First-principles data

NbCo2Ir (P4/mmm, no. 123) by r2SCAN -> quadrupole coupling size (Co) 22.1 MHz, highest NQR line (Co) 4.63 MHz
Na2Sr2Tl (I4/mmm, no. 139) by r2SCAN -> wavelength (dip in reflectance) 410 nm, reflectance (dip in reflectance) 42 %
YTiSbO6 (P312) by r2SCAN -> electrons per atom (filled shells, Y 4d) 1.0, band centre from the valence band top (filled shells, Y 4d) -2.51 eV, electrons per atom (filled shells, Ti 3d) 1.9, band centre from the valence band top (filled shells, Ti 3d) -2.78 eV, electrons per atom (filled shells, Sb 5s) 0.6, band centre from the valence band top (filled shells, Sb 5s) -7.24 eV
Y3Ga12Al (P4/mmm) by r2SCAN -> volume 18.7 Å³/atom